formula  system  functional  remark  result
4H-silicon carbide  S(C)–Oᵢ complex, 4H phase, q = 0, C lattice site with 4 C–Si distances of 1.89 Å  DFT (r2SCAN)  -  Bader charge of Si (mean over 2 atoms 1.7 Å from the defect's centre) 2.79 e; Bader charge of C (mean over 4 atoms 2.7 Å from the defect's centre) -2.70 e; Bader charge of Si (one atom 2.7 Å from the defect's centre) 2.79 e; Bader charge of Si (mean over 2 atoms 2.8 Å from the defect's centre) 2.73 e; Bader charge of Si (one atom 2.9 Å from the defect's centre) 2.73 e; Bader charge of C (one atom 3.6 Å from the defect's centre) -2.69 e
H-terminated Si(100)-(2×1) (one H per dimer atom)  surface Si atom (bonded to H and 2 Si, and to N of the adsorbate; 0.1 Å above the adsorbate-free surface's top heavy atom) beside intact adsorbed NH2, surface coverage 0.85 nm⁻²  r2SCAN on r2SCAN+rVV10 geometries  at best metastable, as a reacted form is lower; a bond of the surface opens  Bader charge of Si (ground state) 1.48 e; Bader charge of Si (with the core hole, counting its charge) 0.36 e